| formula | case | method | remark | U_eff (q = 0) [eV] |
|---|---|---|---|---|
| interstitial H near SiO2 on the (0001) and (000-1) faces of 4H-SiC | 4.1 Å into the amorphous SiO2 from interface 2, the C face, (000-1), of 4H-SiC against SiO2, bonded to 1 O at charge +1, bonded to 1 Si at charge -1 | HISS | one site in one model; the same calculation in HSE06 missed its lab check | -1.49 |